1. ZrO<sub>2</sub> (I4/m): rev-vdW-DF2 calculated band gap 3.80 eV [measured: ZrO2 (phase not stated): band gap 5.8 eV (indirect)]
2. YAl3O6 (C2/m), +1.5% biaxial strain in the (001) plane: revPBE calculated band gap 4.24 eV
3. GaBP<sub>2</sub> (P-4m2): GW (G0W0@LDA) calculated band gap 1.31 eV
4. Sr<sub>2</sub>ZrTiO<sub>6</sub> (P4/mmm), P = 5 GPa: DFT-PBEsol calculated band gap 2.35 eV
5. HfSi<sub>7</sub>C<sub>8</sub> (P3m1): DFT-HSE06 calculated band gap 1.66 eV
6. MnFePt<sub>6</sub> (Fm-3m): DFT (LDA) (remark: not the ground state) calculated band gap 0.00 eV
7. Fe<sub>2</sub>GeS<sub>4</sub> (Fd-3m), under biaxial strain of -1.6% in the (001) plane: DFT-PBEsol calculated band gap 0.00 eV [measured: unstrained Fe2GeS4 (Pnma): band gap 1.36 eV (direct)]
8. GeBi<sub>3</sub>SbSe<sub>7</sub> (P3m1): HSEsol (remark: doubtful: the step to a band edge, which was taken from another method's bands, may not hold here) calculated band gap 0.43 eV